Calculated properties

Within RPBE//rev-vdW-DF2, the reaction Ir(CH2CHCHCH2)* → Ir* + CH2CHCHCH2* on Ir(111) (remark: this method puts whole depositions too far uphill) is found to have a ΔE_rxn (species adsorbed separately) of 1.02 eV.